DFT results

| Formula | Space group | Case | Theory | Ionisation energy [eV] |
|---|---|---|---|---|
| (001) IrSb₂ surface | P2₁/c | top layer Sb, then Sb and Ir, from the bulk band edges | HSE06 hybrid DFT | 4.78 |
| (001) BaCa₄Cu₂N₄ surface | P4/ncc | top layer 4 Ca, then 4 N, from the bulk band edges | r2SCAN meta-GGA | 2.18 |